Computed values

OSiMe3- and OH-terminated amorphous SiO2 (2.1 and 2.1 per nm², respectively), O atom (in O3; bonded to O, and to Si of the surface) of reacted O3 (turned into CH3O3 (with CH3 from the slab, on Si)), areal coverage of 0.69 per square nanometer; PBEsol ΔSCF on r2SCAN+rVV10 geometries (remark: its lab check passed, but had no case like this; one small patch, and a learned potential made the glass; the surface is metastable, as it has a lower form; other products may be lower); EB(O 1s) (adsorbate-free surface E_vac = 0, calibrated to one experimental line) 537.48 eV; O 1s chemical shift referenced to the substrate's own O 1s line -0.07 eV
bare monoclinic HfO2(-111), F atom (in F4W; bonded to W; F-W 1.85 Å) of the adsorbed product of the step WF5* → WF4* + F* (earlier: WF6 dissociates at its bond to F), coverage 0.76 per nm²; HSE06 ΔSCF on r2SCAN+rVV10 geometries (remark: its lab check passed, but had no case like this; the product may have lower forms; less sure, as electrons probably drifted into a level that the hole pulls down); EB(F 1s) (adsorbate-free surface E_vac = 0, calibrated to one experimental line) 690.67 eV